Simulation summary

According to r2SCAN with spin-orbit coupling, InTeI (P3m1) has an overall single-axis fraction of the CBM spin texture (r2SCAN) of 50 % and a valence-band-edge valley splitting calculated with r²SCAN of 0.000 meV. At the r2SCAN with spin-orbit coupling level, Li2BiCuI6 (R3) shows an overall single-axis fraction of the CBM spin texture (r2SCAN) of 43 % and a valence-band-edge valley splitting calculated with r²SCAN of 0.000 meV. At the r2SCAN with spin-orbit coupling level, HgInAlTe4 (I-4) shows an overall single-axis fraction of the CBM spin texture (r2SCAN) of 50 % and a valence-band-edge valley splitting calculated with r²SCAN of 0.000 meV. According to r2SCAN with spin-orbit coupling, GaSeBr (P3m1) has an overall single-axis fraction of the CBM spin texture (r2SCAN) of 50 % and a valence-band-edge valley splitting calculated with r²SCAN of 0.000 meV.